- Mg2ZnO3 (P3m1), -0.8% biaxial strain in the (0001) plane: r2SCAN strain component in the direction normal to (0001) 0.983 %
- TaSi4C5 (P3m1, No. 156), -0.75% (0001) biaxial strain: r2SCAN strain component in the direction normal to (0001) 0.272 %
- potassium lithium tantalum oxide (KLiTa2O6) (R3, No. 146), -1.2% (0001) biaxial strain: PBE strain component in the direction normal to (0001) 0.273 %
- Ni-Fe compound NiFe (R-3m, No. 166), +1% (0001) biaxial strain: PBEsol strain component in the direction normal to (0001) -0.505 %
- 8H-SiC (P63mc, No. 186), -0.8% (0001) biaxial strain: PBE strain component in the direction normal to (0001) 0.166 %
- Ga2AsBr (R3m, No. 160), +0.5% (0001) biaxial strain: rev-vdW-DF2 strain component in the direction normal to (0001) -0.357 %
- LaSb5O12 (R-3m, No. 166), +1.5% (0001) biaxial strain: PBEsol strain component in the direction normal to (0001) -0.964 %
- indium gallium zinc oxide (InGaZnO4) (R3m, No. 160), +1% (0001) biaxial strain: PBEsol strain component in the direction normal to (0001) -0.977 %
- ordered Ge1.5Si1.5N4 (P-6, No. 174), +1.5% (0001) biaxial strain: PBE strain component in the direction normal to (0001) -0.558 %
- Zn7S4Se3 (R3m, No. 160), +1.5% (0001) biaxial strain: PBEsol strain component in the direction normal to (0001) -0.903 %
- Ta6C2N (P312, No. 149), +0.75% (0001) biaxial strain: PBE strain component in the direction normal to (0001) -0.582 %
- indium gallium aluminum oxide (InGa2AlO6) (R3, No. 146), +1.2% (0001) biaxial strain: PBEsol strain component in the direction normal to (0001) -0.903 %
- HfPtSe3Te (P3m1), -2% biaxial strain in the (0001) plane: PBE+D3(BJ) strain component in the direction normal to (0001) 1.718 %
- cobalt zinc oxide (CoZnO2) (P3m1, No. 156), -3% (0001) biaxial strain: LDA (remark: not the ground state) strain component in the direction normal to (0001) 3.572 %
- ferroelectric LiTaO3 (R3c, No. 161), +2.4% (0001) biaxial strain: PBE strain component in the direction normal to (0001) -1.310 %
- NdLa (R-3m), -1.5% biaxial strain in the (0001) plane: PBE strain component in the direction normal to (0001) 0.566 %